First-principles data

r2SCAN+rVV10 predicts that a surface Ru atom (bonded to 9 Ru, and to C of the adsorbate; level with the adsorbate-free surface's top heavy atom) beside the adsorbed product of the step ZnEt2 → ZnEt* + Et* on clean (0001) surface of ruthenium (θ = 0.99 nm⁻²) (remark: the product may have lower forms) has a shortest bond length Ru-Ru of 2.59 Å, a longest bond length Ru-Ru of 2.75 Å and a bond length Ru-C (to the adsorbate) of 2.17 Å.